DFT results

We ran r²SCAN on Bi-for-Ge/Si substitution at the NiSi₀.₅Ge₀.₅(10-1)/Si₀.₅Ge₀.₅(111) heterointerface (1.88×10¹⁴ per cm²) (remark: an idealized interface; this method failed its lab check) and found that its ΦBn is 0.30 eV and its p-type SBH is 0.30 eV.